DFT results

With DD-RSH-CAM, we obtain for Cd2AsI (space group I-42d) a theoretical energy gap of 1.7 eV.
With AM05, we obtain for ordered In0.75Al0.25P0.5As0.5 (space group P3m1, No. 156) (-1.5% uniaxial strain along [1-100]) a theoretical energy gap of 0.3 eV.
With M06-SX, we obtain for PtNiS4 (space group P2/m, No. 10) a theoretical energy gap of 0.0 eV.
Calculations on AlB2P3 (space group P3m1, No. 156) (at 7.5 GPa) with HSE03 yield a theoretical energy gap of 0.0 eV.